DFT-LDA run on Mg₃GeS₂Se₂ [Cmmm, No. 65] finished: hole effective mass (harmonic mean over directions) = 0.457 mₑ
HSE06+D3(BJ) run on CH7N7O4 [Pc], at 2 GPa finished: theoretical band-gap energy = 3.62 eV
DFT-LDA run on 1T-PtSe₂, uniaxial strain ε = +0.5% along [112̄0] finished: theoretical band-gap energy = 0.00 eV [experiment: PtSe2 (1T, P-3m1): band gap = 0.62 eV (film, bilayer, scanning tunneling spectroscopy)]
r2SCAN meta-GGA run on Fe₂Pd₆Au [Fmmm, No. 69], magnetic moments reversed on every other (110) plane finished: density of states within about 0.4 eV of the Fermi energy = 0.737 states/eV per atom, maximum local spin moment = 3.440 Bohr magnetons
DFT (PBEsol) run on GaAl₄BP₆ [P3m1, No. 156] finished: ΔEf = -0.38 eV atom⁻¹
DFT (PBEsol) run on Sn9Si2C [P3m1] finished: density of states within about 0.4 eV of the Fermi energy = 0.224 states/eV per atom
SevenNet-0 (machine-learned potential) run on NaLi3Nb4O12 [Im-3m] (remark: without LO-TO splitting) finished: ω_max(Γ) = 899 1/cm
DFT (PBEsol) run on Mo₃Pt₅ [Pmm2, No. 25], uniaxial strain ε = +1.2% along [100] finished: density of states within about 0.2 eV of the Fermi energy = 0.883 states/eV per atom, strain energy = 1.627 meV/atom, axial stress under uniaxial loading (tensile positive) = 2.920 GPa
r2SCAN+D3(BJ) run on NbMo₃Se₆Te₂ [P3m1, No. 156], 2 GPa finished: volume change = -3.907 %
PET-OMAD-S (machine-learned potential) run on Y₂ScGaN₄ [Cmmm, No. 65] finished: bulk modulus = 166 GPa
HSE06 hybrid DFT run on In5AlP4Sb2 [P3m1] finished: theoretical band-gap energy = 0.00 eV
HSE06 hybrid DFT run on Ti₄FeAl₅ [P4/mmm, No. 123] finished: density of states within about 0.2 eV of the Fermi energy = 0.358 states/eV per atom
BLYP run on GaSiO₃ [P3̄1m, No. 162], +2.25% [11̄00]/[0001] shear strain finished: theoretical lowest direct bandgap = 3.095 eV
r2SCAN meta-GGA run on Ru₃NiGa₂ [P3̄m1, No. 164] finished: atomic volume = 13.0 A^3/atom
DFT (PBEsol) run on TiNbPd₄ [C2/m, No. 12], constrained to the TiVPd₄ lattice finished: Debye temperature from elastic constants = 384.9 K
MACE-MPA-0 (machine-learned potential) run on LiAgAl2Se4 [I-4], on the lattice of LiAgGa2Se4 finished: elastic stiffness coefficient c44 = 24.98 GPa, ν (Hill average) = 0.303, aggregate compressional wave velocity VP = 3.927 km s⁻¹, polycrystalline transverse sound velocity = 2.087 km s⁻¹, Debye temperature from elastic constants = 237.4 K
r2SCAN-L run on Cu4NiSi2S7 [C2], at 6 GPa finished: density of states within about 0.4 eV of the Fermi energy = 0.359 states/eV per atom, spin polarization around the Fermi energy = -15.50 %, maximum local spin moment = 1.024 Bohr magnetons
optB86b-vdW run on MnNi₃Se₂S₂ [Cmm2, No. 35] finished: theoretical band-gap energy = 0.00 eV
PET-OMat-S (machine-learned potential) run on ScB3N4 [P-43m], P-43m order finished: atomic volume = 7.9 A^3/atom
DFT (PBEsol) run on Cs₂ZnS₂ [Ibam, No. 72] finished: theoretical band-gap energy = 2.67 eV
HSE06 hybrid DFT run on Ti₃Si₅C₈ [P3m1, No. 156], +2% (112̄0) biaxial strain finished: theoretical band-gap energy = 1.36 eV
PBEsol+DMFT run on BaCuSO [Pmmm] finished: largest long-lived d-shell local moment in the paramagnetic state = 0.006 Bohr magnetons, highest instantaneous on-site magnetic moment of the d electrons = 0.365 Bohr magnetons, effective mass enhancement = 1.001
HSEsol run on BaCa₆ [R3̄, No. 148] finished: density of states within about 0.2 eV of the Fermi energy = 1.164 states/eV per atom
r2SCAN meta-GGA run on RhNiAgIn₃ [Amm2, No. 38], -1% (001) biaxial strain (remark: doubtful) finished: strain energy = 2.177 meV/atom
r2SCAN meta-GGA run on Tl₂LiAlH₆ [Fm3̄m, No. 225] finished: ΔEf = 0.01 eV atom⁻¹
DFT (PBEsol) run on W6CoPtNi4 [Amm2] finished: ρ = 16.57 g/cc, average nearest-neighbor distance = 2.614 Å, a-axis lattice constant = 2.651 Å, b-axis lattice constant = 5.291 Å, cell parameter along the c axis = 22.75 Å, average W-site bond length (12 nearest neighbors) = 2.660 Å
r2SCANh run on Ag15P4S16Cl3 [I-43d], +3% biaxial strain in the (110) plane, other dimensions held finished: theoretical band-gap energy = 2.28 eV
r2SCAN meta-GGA run on MoW₆Al [R3̄m, No. 166] finished: ρ = 16.21 g/cc, average nearest-neighbor distance = 2.703 Å, a-axis lattice constant = 4.465 Å, cell parameter along the c axis = 21.83 Å, average Mo-site bond length (8 nearest neighbors) = 2.711 Å
HSE06 hybrid DFT run on Cd₃HgSSe₃ [Pm, No. 6] finished: optical absorption threshold at 10 per micron = 2.885 eV, reflectance R at λ = 589 nm = 18.43 %, index of refraction at 589 nm = 2.466, Im(ñ) at 589 nm = 0.281, index of refraction at 193 nm = 2.119, Im(ñ) at 193 nm = 1.221
DFT (PBEsol) run on Ti₅Co₄Cu [P4/mmm, No. 123] finished: ΔEf = -0.34 eV atom⁻¹
HSE06 hybrid DFT run on La₄PtO₈ [Cmmm, No. 65] finished: theoretical band-gap energy = 3.30 eV
optPBE-vdW run on PdPt [Cmmm, No. 65] (remark: doubtful: the cells may differ in a second way, such as a distortion that only some of them made, so their differences needn't come from the stated change) finished: density of states within about 0.2 eV of the Fermi energy = 1.334 states/eV per atom